Simulation summary

## the reaction CHCO* → CHC* + O* on Ru(0001)
r2SCAN+rVV10//rev-vdW-DF2 results
remark: not checked against measurements
Δ_rE for separately adsorbed species: -0.98 eV

## dissociation of Mo(NH₂)Br₄* into MoBr₄* and NH₂* on Mo/N-terminated β-Mo₂N(001)
RPBE//rev-vdW-DF2 results
remark: this method puts whole depositions too far uphill
Δ_rE for separately adsorbed species: -0.23 eV